Calculated properties

diamond-cubic Ge, complex of substitutional sulfur and substitutional tin, in its lowest form at each charge / DD-r²SCAN / lowest principal value of the elastic dipole (positive if it expands the crystal) (charge +1, Fermi level at the valence band top) 4.5 eV / middle principal value of the elastic dipole (positive if it expands the crystal) (charge +1, Fermi level at the valence band top) 8.7 eV / highest principal value of the elastic dipole (positive if it expands the crystal) (charge +1, Fermi level at the valence band top) 8.7 eV
amorphous In-Ga-Zn oxide (In:Ga:Zn = 2:1:3), In atom (bonded to 6 O at 2.09 to 2.34 Å), defect-free, quenched sample 7 / r2SCAN (remark: such values missed their lab check, which had only other elements; a learned potential made the glass; the sign means little, as η is near 1) / quadrupole coupling C_Q of ¹¹⁵In -192 MHz / field-gradient asymmetry η 0.90
HfZrO4 (space group Pc), complex of yttrium replacing zirconium and the oxygen vacancy, on the O site with 1 Hf + 2 Zr neighbours at a mean 2.11 Å, net spin 1 μB at charge +2 and 0 μB at charge +1 / HSE06 (remark: the host also self-traps holes; from an extrapolated curve; such barriers missed their lab check, and real ones can be far lower) / Marcus capture barrier (hole capture at charge +1) 0.13 eV
Co (space group Fm-3m), (11 -1 1) facet, unreconstructed, vicinal to (100) / RPBE on rescaled PBEsol geometries (remark: not checked against measurements) / work function 4.31 eV